{"compound": "CH3CH2I* dissociation to CH3CHI* + H* on CH2CHCHCH2/Ru(0001) with 2.0 CH2CHCHCH2 species/nm²", "system": "lateral cell area: 1.02 nm²", "method": "optB88-vdW//rev-vdW-DF2", "remark": "the same calculation in rev-vdW-DF2 missed its lab check on clean surfaces' barriers; an adsorbed state may be short-lived; only an estimate, as no saddle converged; further bonds break past the saddle; the top lies below the separated reactants or products", "ETS − E(separately adsorbed products) [eV]": -0.82}
{"compound": "amorphous In-Ga-Zn oxide (In:Ga:Zn = 2:1:1)", "system": "O atom (bonded to 2 In and 1 Ga; 3.76 Å from the defect) at interstitial H (charge -1; as H on metal; nearest metals In at 1.8 Å, Ga at 1.9 Å, Ga at 2.7 Å, Ga at 3.2 Å and In at 3.2 Å)", "method": "DFT-r2SCAN", "remark": "not checked against measurements; a learned potential made the glass; the structure isn't a minimum in HSE06; usually not the lowest form at this charge; includes a lasting rearrangement of the glass; without the cell's charged background, about 0.2 eV higher per unit of positive charge; with the core hole its sign may differ", "O 1s binding energy shift without final-state effects, relative to the O average in the defect-free film [eV]": -0.73, "initial-state O 1s core-level binding energy shift relative to the same atom in the defect-free structure [eV]": -0.28}